{"compound": "clean RuAl(110)", "system": "N atom (bonded to 2 H and N, and to Ru of the surface; one of 2 alike) of intact adsorbed N2H4, 1.00 nm⁻² coverage", "method": "RPBE ΔSCF on r2SCAN+rVV10 geometries", "remark": "not checked against measurements", "N 1s core-level shift relative to N bonded to 2 H and one N in gas-phase N2H4 after adding the work function of the adsorbate-free surface [eV]": -0.22}
{"compound": "pair of O-on-S defects facing each other across a suspended 2H-MoS2 monolayer", "method": "dielectric-dependent range-separated hybrid r2SCAN", "preferred charge state when the Fermi level lies at the middle of the band gap [e]": 0.00, "only stable charge state q [e]": 0.00}
{"compound": "amorphous Al2O3 with 7.2 F per nm²", "system": "reaction AlI3* → Al vacancy + AlI3(g) at a top Al atom (originally bonded to 2 O and 2 F), 1.11 nm² cell", "method": "ωB97M-V//r2SCAN+rVV10", "remark": "not checked against measurements; a state may be metastable; one patch of a glass that a learned potential made; the surface is metastable, as it has a lower form", "etch product desorption energy [eV]": 2.06}
{"compound": "amorphous phase of In-Ga-Zn-O with 1:2:1 cation stoichiometry", "system": "Ga atom (neighbours O at 1.86, 1.90 and 1.98 Å; H at 1.55 Å; nearest metal Zn at 2.86 Å; 1.55 Å from the defect) at an O vacancy holding one H (charge -1; as H on metal; the missing O was bonded to 3 Ga; nearest metals In at 1.6 Å, Zn at 1.7 Å, In at 2.6 Å, Ga at 2.7 Å and Zn at 3.9 Å)", "method": "HSE06 ΔSCF on r2SCAN geometries", "remark": "not checked against measurements; a learned potential made the glass; metals trap two of the electrons, and in HSE06 such forms are almost never as stable as charge +1; without the cell's charged background, about 0.2 eV higher per unit of positive charge", "Ga 2p core-level shift (CLS) from the mean Ga binding energy in the pristine film [eV]": -0.18}
{"compound": "Mo–Se divacancy in freestanding monolayer 2H-MoSe2", "method": "r2SCAN+rVV10", "remark": "not checked against measurements", "formation energy when neutral (from bcc Mo and solid Se) [eV]": 7.01, "formation energy of the neutral defect under Mo-rich conditions [eV]": 5.99, "formation energy of the neutral defect under Se-rich conditions [eV]": 4.97}
{"compound": "amorphous phase of In-Ga-Zn-O with 5:1:3 cation stoichiometry", "system": "Zn atom (neighbours O at 1.89, 2.03 and 2.24 Å; nearest metal Zn at 2.93 Å; 1.79 Å from the defect) with the most spin in its sphere at an O vacancy (charge +1; the missing O was bonded to 3 In and 1 Zn; nearest metals Zn at 1.8 Å, In at 2.2 Å, In at 2.3 Å, In at 2.5 Å and In at 3.6 Å)", "method": "DFT (r2SCAN)", "remark": "a learned potential made the glass; it may ionize in a larger cell; this form is never the stable one in HSE06", "integrated s spin density within the atom's PAW sphere [electrons]": 0.084, "p spin population ρp inside the atom's PAW sphere [electrons]": 0.050, "atomic d spin population ρd within the PAW radius [electrons]": -0.002}
{"compound": "Ge dangling bond with mixed back-bonding (two Si, one Ge) near SiO2-covered relaxed Si0.25Ge0.75(001)", "system": "0.9 Å into the Si0.25Ge0.75 from interface 1, Fermi level at the VBM of Si0.25Ge0.75, against H2 molecules", "method": "HISS", "remark": "one site in one model; not checked against measurements", "formation energy in charge state +1, referenced to the H-passivated site [eV]": 1.42, "formation energy in charge state 0, referenced to the H-passivated site [eV]": 1.06, "formation energy in charge state -1, referenced to the H-passivated site [eV]": 1.56}
{"compound": "gas-phase dissociation TiCp(NMe2)3 → Ti(NMe2)3 + Cp", "method": "PBE0-D3(BJ)//ωB97X-D3(BJ)", "remark": "not checked against measurements", "ΔE_diss(0 K) [eV]": 3.27}
{"compound": "SiCl3I adsorption on Ru/Si-terminated CsCl-type RuSi(110)", "method": "rev-vdW-DF2", "remark": "this method missed its lab check on binding energies", "free energy of adsorption with harmonic vibrational contributions at 200 °C and 10 Pa [eV]": 0.54, "free energy of adsorption with harmonic vibrational contributions at 300 °C and 10 Pa [eV]": 0.80, "free energy of adsorption with harmonic vibrational contributions at 400 °C and 10 Pa [eV]": 1.05}
{"compound": "the gas-phase dissociative ionization e⁻ + SeCl(NCO) → Se(NCO) + Cl⁺ + 2 e⁻", "method": "r2SCAN-D4//ωB97X-D3(BJ)", "remark": "not checked against measurements", "thermodynamic energy threshold E_thr at 0 K [eV]": 15.54}
{"compound": "anatase TiO2 co-doped with 1 Sr on Ti and 2 F on O sites per 8 formula units", "system": "most stable configuration found, cell and ions fully relaxed, P-42m symmetry, ideal anatase axes (a ≤ b), single-domain response at fixed strain, T = 0 K", "method": "DFT-LDA", "remark": "the same calculation in r2SCAN+rVV10 missed its lab check", "effective k value along b over ±1 MV/cm": 39.0, "change in polarization along b on applying 1 MV/cm [μC cm⁻²]": 3.36, "stored energy density U under an electric field of 1 MV/cm along b [J/cm³]": 1.66}
{"compound": "amorphous Si3N4 with surface densities of 4.3 NH2 and 4.3 NH per nm²", "system": "tetrakis(dimethylamido)hafnium adsorbed on a full inhibitor layer of 1,2,4-triazole (bound by triazole + NH2* → C2H2N3* + NH3; 3.4 per nm²), less one molecule per cell,, simulation cell cross-section 1.16 nm²", "method": "HSE06-D3(BJ)//r2SCAN+rVV10", "remark": "not checked against measurements; one patch of a glass that a learned potential made; the slab has a lower form", "molecular adsorption energy, E(surface + molecule) − E(surface) − E(molecule) [eV]": -1.17}
{"compound": "hydroxylated (-111) surface of monoclinic HfO2 with 2.3 terminal OH/nm² and 2.3 bridging OH/nm²", "system": "band of the bend of CH bonded to two C (mixed with the C-C stretch of CH bonded to two C; skeletal bend at C bonded to two C and N; the 2nd highest in wavenumber of 9 such; one mode per cell) at the reacting site after the step OH* + aniline → NHPh* + H2O, supercell cross-section 1.3 nm²", "method": "r2SCAN+rVV10", "remark": "not checked against measurements; the product may have lower forms", "infrared intensity I⊥ (per cell, field perpendicular to the surface plane) [km/mol]": 1.2}
{"compound": "Ag_3 cluster on Si(111):H with each top-layer Si atom bonded to one H", "system": "unreacted on the surface", "method": "DFT (PBEsol)", "remark": "the same calculation in r2SCAN+rVV10 missed its lab check; the flat form isn't level", "energy of the heaped or upright form less the flat-lying form [eV]": -0.54}
{"compound": "Mo", "space_group": "Im-3m", "system": "unsupported 0.18-nm-thick nanosheet with (111) faces, made, thickness of 2 atomic planes", "method": "PBEsol on rescaled r2SCAN geometries", "smearing-broadened DOS(EF) for an in-gap Fermi level [states/(eV atom)]": 0.000}
{"compound": "Ru segregated to the coincidence interface between Cu(001) and TiN(001)", "system": "substituting on the most compressed Cu site, one solute atom per 0.83 nm², matched at 13:9 surface cells, rotated by 33.7°, TiN strained by 1.5% and 1.5%", "method": "DFT (r2SCAN)", "remark": "not checked against measurements; an idealized interface, with no sites tried inside the TiN", "E_seg relative to a substitutional site in bulk Cu (negative if bound) [eV]": 0.22}